Computed values

Task: estimate the LDA result for GePb2Te3 (P-3m1).
Answer: m_e* 0.11 m₀

Q: What does RPA@r²SCAN give for HfAuCuZn (F-43m)?
A: The formation energy is -0.3 eV per atom.

Q: What does SCAN+rVV10 give for Sc₆O (P-31m) (at 2 GPa)?
A: The D(E) averaged from about 0.2 eV below to about 0.2 eV above E_F is 1.394 states/eV per atom.

Q: What does r²SCAN give for Na₄ZnAs₂ (R-3m) (-1.6% biaxial strain in the (0001) plane) (remark: without LO-TO splitting)?
A: The top zone-centre optical mode is 337 1/cm.